DFT results

r²SCAN gives orthorhombic SnNi2Y2 (Immm, #71) a density of 6.93 g/cm³, an energy above competing phases of 19 meV/atom, a cohesive energy of 4.75 eV/atom and a states at Fermi level of 0.67 per eV per atom.
PBE gives tetragonal TlLi3I4 (I-42m, #121) a density of 3.88 g/cm³, an energy above competing phases of 44 meV/atom and a cohesive energy of 2.57 eV/atom.
r²SCAN predicts that monoclinic Hg3O5S (C2, #5) has a density of 7.55 g/cm³, an energy above competing phases of 75 meV/atom and a cohesive energy of 2.89 eV/atom.
PBE gives monoclinic BiNa3O4 (C2/c, #15) a density of 5.23 g/cm³, an energy above competing phases of 9 meV/atom and a cohesive energy of 3.64 eV/atom.
r²SCAN predicts that monoclinic ordered Cd0.75Zn0.25Te0.5Se0.5 (C2, #5) has a density of 5.62 g/cm³, an energy above competing phases of 25 meV/atom and a cohesive energy of 2.45 eV/atom.
PBE predicts that hexagonal BePbSiO4 (P63, #173) has a density of 5.62 g/cm³, an energy above competing phases of -3 meV/atom and a cohesive energy of 5.72 eV/atom.
r²SCAN gives trigonal cesium aluminum sulfate (P-3, #147) a density of 3.33 g/cm³, an energy above competing phases of -40 meV/atom and a cohesive energy of 4.81 eV/atom.
r²SCAN gives tetragonal strontium zinc tungstate (I4/m, #87) a density of 6.92 g/cm³, an energy above competing phases of -12 meV/atom and a cohesive energy of 5.70 eV/atom.
r²SCAN gives NaCoAsO4 (R-3) a density of 3.86 g/cm³, an energy above competing phases of 19 meV/atom and a cohesive energy of 4.40 eV/atom.
r²SCAN gives A-site-ordered perovskite Fe4Cu3LaO12 a density of 6.25 g/cm³, an energy above competing phases of -10 meV/atom, a cohesive energy of 5.00 eV/atom and a states at Fermi level of 0.17 per eV per atom.
r²SCAN predicts that rhombohedral Yb4BaO5 (R-3m, #166) has a density of 10.16 g/cm³, an energy above competing phases of 0 meV/atom, a cohesive energy of 5.53 eV/atom and a states at Fermi level of 0.92 per eV per atom.
r2SCAN+D4 gives monoclinic TaSbO3 (C2/m, #12) a density of 6.62 g/cm³ and an energy above competing phases of 185 meV/atom.
r²SCAN gives Pr2NiCoO6 (R-3) a density of 7.36 g/cm³ and an energy above competing phases of -9 meV/atom.
r2SCAN+rVV10 gives cubic Mn6ReN2H7 (Fm-3m, #225) a density of 6.50 g/cm³, an energy above competing phases of 115 meV/atom, a cohesive energy of 3.54 eV/atom and a states at Fermi level of 0.28 per eV per atom.
PBE gives cubic SnGaV6 (F4132, #210) a density of 7.05 g/cm³, an energy above competing phases of 1 meV/atom, a cohesive energy of 4.89 eV/atom and a states at Fermi level of 1.82 per eV per atom.
r2SCAN+U gives FeInO3 (R3m) a density of 6.14 g/cm³.
PBE predicts that trirutile FeNiLiF6 (P42nm, #102) has a density of 3.83 g/cm³, an energy above competing phases of -1 meV/atom and a cohesive energy of 4.23 eV/atom.
r²SCAN gives YFe4Rh2 (P42/mnm) a density of 7.89 g/cm³, a cohesive energy of 5.02 eV/atom and a states at Fermi level of 0.515 per eV per atom.
r²SCAN predicts that monoclinic ScLuBaO4 (C2/m, #12) has a density of 7.00 g/cm³ and a cohesive energy of 6.70 eV/atom.
r²SCAN gives tetragonal VRb2OF4 (P4mm, #99) a density of 3.48 g/cm³, an energy above competing phases of -23 meV/atom and a cohesive energy of 4.66 eV/atom.
r²SCAN predicts that cubic RhCaAs (P213, #198) has a density of 5.62 g/cm³, a cohesive energy of 4.42 eV/atom and a states at Fermi level of 0.23 per eV per atom.
r2SCAN+U predicts that monoclinic CoCuLa4O8 (C2/m, #12) has a density of 6.94 g/cm³ and an energy above competing phases of 22 meV/atom.
r²SCAN predicts that LaY2B6 (P6/mmm) has a density of 5.53 g/cm³, an energy above competing phases of 100 meV/atom, a cohesive energy of 5.99 eV/atom and a states at Fermi level of 0.41 per eV per atom.
r²SCAN predicts that cubic Mg3Nd (Fm-3m, #225) has a density of 3.55 g/cm³, an energy above competing phases of -36 meV/atom and a states at Fermi level of 0.45 per eV per atom.
PBEsol gives orthorhombic InTh (Cmcm, #63) a density of 10.50 g/cm³ and a states at Fermi level of 1.07 per eV per atom.
r²SCAN predicts that Pb2CrOsO6 (Fm-3m) has a density of 10.29 g/cm³, an energy above competing phases of 55 meV/atom and a cohesive energy of 4.92 eV/atom.
PBE gives monoclinic V4Al2O13 (C2, #5) a density of 1.39 g/cm³, an energy above competing phases of 71 meV/atom and a cohesive energy of 6.08 eV/atom.
r²SCAN gives tetragonal Bi2AgLa (P4/nmm, #129) a density of 9.63 g/cm³, an energy above competing phases of -28 meV/atom, a cohesive energy of 3.53 eV/atom and a states at Fermi level of 0.279 per eV per atom.
r²SCAN predicts that hexagonal BiTlPt2 (P-6m2, #187) has a density of 14.96 g/cm³, an energy above competing phases of 2 meV/atom and a states at Fermi level of 0.39 per eV per atom.
r²SCAN predicts that trigonal La3CaLiGe3 (P-31m, #162) has a density of 4.96 g/cm³, a cohesive energy of 4.18 eV/atom and a states at Fermi level of 0.11 per eV per atom.
r2SCAN+U gives rhombohedral chromium(III) arsenite (R-3, #148) a density of 4.24 g/cm³ and an energy above competing phases of -9 meV/atom.
optB86b-vdW predicts that hexagonal LaCl2F (P63/mmc, #194) has a density of 3.99 g/cm³ and an energy above competing phases of 34 meV/atom.